Simulation summary

## BaPb2Br5Cl (space group #8)
SCAN+rVV10 results
remark: doubtful
direction-averaged hole mass mh (harmonic mean): 3.387 m_e

## M'-YTaO4 (space group P2/c), -0.5% biaxial strain in the (010) plane
r2SCAN+SOC results
strain energy: 0.699 meV per atom
half-trace of the in-plane stress tensor (compression negative): -1.837 GPa